{"compound": "Pb₂Cd₄Se₃Te₃", "space_group": "Cm", "method": "DFT-HSE06", "mean electron effective mass [electron masses]": 0.35}
{"compound": "ilmenite-type magnesium metagermanate", "space_group": "R-3", "system": "[0001] axis strained by +1%, remaining dimensions unchanged", "method": "mTASK", "mean electron effective mass [electron masses]": 0.41}
{"compound": "ZrTeFI", "space_group": "R3m", "system": "keeping the ZrTeHI lattice", "method": "HISS", "mean electron effective mass [electron masses]": 0.53}
{"compound": "InGaAl₃P₅", "space_group": "R3m", "system": "biaxial ε∥ = +2.4%, (0001) plane", "method": "SCAN", "mean electron effective mass [electron masses]": 0.17}
{"compound": "Ti3Pt3Ge2Si", "space_group": "Imm2", "system": "-0.8% biaxial strain in the (001) plane", "method": "DFT-r2SCAN", "remark": "doubtful", "mean electron effective mass [electron masses]": 0.54}
{"compound": "BSc3N4", "space_group": "Imm2", "method": "DFT (LDA)", "mean electron effective mass [electron masses]": 0.70}
{"compound": "SiSe₂ (silicon(IV) selenide)", "space_group": "P-3m1", "system": "(0001) in-plane biaxial strain of +2.25%, no out-of-plane cell relaxation", "method": "rVV10", "remark": "doubtful: the gap is so narrow that the bands may be inverted", "mean electron effective mass [electron masses]": 0.30}
{"compound": "K₄InBrCl₄", "space_group": "Cm", "system": "biaxial ε∥ = +1.2%, (001) plane", "method": "AM05", "remark": "doubtful", "mean electron effective mass [electron masses]": 0.65}
{"compound": "GeSSe", "space_group": "I2₁2₁2₁", "method": "DFT (LDA)", "mean electron effective mass [electron masses]": 0.66}
{"compound": "MgBeMn2Te4", "space_group": "Cm", "method": "DFT-r2SCAN", "mean electron effective mass [electron masses]": 2.13}
{"compound": "SiBr₄ (tetrabromosilane)", "space_group": "I-43m", "system": "under 0.5 GPa", "method": "PBEsol+D3(BJ)", "mean electron effective mass [electron masses]": 1.46}
{"compound": "C₁₀H₈N₂S", "space_group": "P-1", "system": "under 1.5 GPa", "method": "HSE06+D3(BJ)", "mean electron effective mass [electron masses]": 2.39}